Simulation summary

Q: What does r2SCAN give for monoclinic molybdenum diphosphide (space group C2/m)?
A: The shortest distance from Mo to another atom is 2.472 Å.